CdNiSc4 in F-43m, No. 216, compare: elements / DFT (PBEsol) / DFT energy gap at the PBEsol level: 0.00 eV